Simulation summary

When a substitutional zinc impurity at the aluminum site (ZnAl) in Ga3AlP3Sb (space group Amm2) (1 in 4) is calculated with HSE06, the ΔE_sub is 0.92 eV.